formula & symmetry & method & remark & result \\
\hline
CsFeF$_{4}$ & P4/mbm, tetragonal & r2SCAN+U & - & net magnetic moment 0.00 μB/atom \\
BeSiO3 & Ama2 & HSE06 hybrid DFT & - & theoretical least direct gap 6.99 eV \\
Hf3ZrOs5Sn & R-3m & r2SCAN meta-GGA & - & net magnetic moment 0.00 μB/atom \\
NaNi2MnO6 & C2 & r2SCAN+U & - & formation energy -1.36 eV/atom \\
LaPt$_{2}$Pb & P6$_{3}$/mmc, hexagonal & r2SCAN meta-GGA & - & formation energy -0.83 eV/atom \\
BeGaAsTe & P$\bar{4}$2$_{1}$m, tetragonal & r2SCAN meta-GGA & - & formation energy -0.43 eV/atom \\
U$_{3}$CS & C2, monoclinic & r2SCAN meta-GGA & the magnetic order is undecided & largest atomic moment 2.10 μB; magnetisation 0.43 T; size of the spin polarisation at Fermi level 15 %; lead of parallel spins over the best other order 1.5 meV per magnetic atom \\
SrMn$_{2}$O$_{4}$ & Ama2, orthorhombic & r2SCAN+U+rVV10 & - & energy above competing phases 32 meV/atom \\
OsBrF$_{5}$ & P4/n, tetragonal & r2SCAN meta-GGA & - & formation energy -1.60 eV/atom \\
Ti2Ta3C3N2 & Immm & r2SCAN meta-GGA & - & theoretical band gap 0.00 eV \\
LiScTe2 & P-3m1 & r2SCAN+rVV10 & - & net magnetic moment 0.00 μB/atom \\
Lu$_{4}$Hf$_{3}$N$_{4}$S$_{6}$ & Pm, monoclinic & HSE06 hybrid DFT & - & theoretical band gap 1.71 eV \\
Tl$_{2}$Se & I422, tetragonal & r2SCAN+rVV10 & - & net magnetic moment 0.00 μB/atom \\
Rb$_{3}$Mn$_{5}$O$_{12}$ & P$\bar{1}$, triclinic & r2SCAN meta-GGA & the magnetic order is undecided & net magnetic moment 0.40 μB/atom \\
Cs$_{3}$LaBr$_{6}$ & C2/c, monoclinic & r2SCAN+rVV10 & - & formation energy -2.17 eV/atom \\
Th$_{3}$Se$_{2}$S$_{4}$ & P3m1, trigonal & r2SCAN+rVV10 & - & formation energy -2.05 eV/atom \\
Lu$_{2}$Pd$_{4}$TlBi & P4/mmm, tetragonal & r2SCAN meta-GGA & - & theoretical band gap 0.00 eV \\
Ni$_{2}$ZrS$_{4}$ & Cmmm, orthorhombic & r2SCAN meta-GGA & - & volume 17.5 Å³/atom \\
Rb$_{2}$NiAs$_{2}$ & Cmcm, orthorhombic & r2SCAN meta-GGA & - & density 4.34 g/cm³; energy above competing phases -27 meV/atom; cohesive energy 2.90 eV/atom \\
Co$_{2}$PtZn$_{2}$ & I4/mmm, tetragonal & r2SCAN meta-GGA & - & formation energy -0.23 eV/atom \\
Sr$_{3}$NiO$_{5}$ & I4/mcm, tetragonal & r2SCAN meta-GGA & - & formation energy -2.28 eV/atom \\
ScIBr & I4/m & r2SCAN+rVV10 & - & net magnetic moment 0.00 μB/atom \\
ZnRe$_{2}$O$_{8}$ & P$\bar{3}$m1, trigonal & r2SCAN+rVV10 & - & net magnetic moment 0.00 μB/atom \\
FeO$_{2}$H & Pnnm, orthorhombic & r2SCAN meta-GGA & - & net magnetic moment 0.00 μB/atom \\